Computed values

Calculations on a neutral Nb interstitial in NbW2MoS8 (Pmm2) (24-atom cell, from the pure elements) with LDA (remark: doubtful: it includes the strain energy of another functional's geometry) yield a formation energy of -0.48 eV.